First-principles data

We ran LDA on Mg₃SnSe₄ [Pm3̄m] (remark: doubtful: it includes the strain energy of another functional's geometry) and found that its energy relative to the composition-weighted average of SnSe and MgSe in their Fm3̄m forms is 69.83 meV atom⁻¹. We ran LDA on MgSn₃Se₄ [Pm3̄m] (remark: doubtful: it includes the strain energy of another functional's geometry) and found that its energy relative to the composition-weighted average of SnSe and MgSe in their Fm3̄m forms is 54.54 meV atom⁻¹.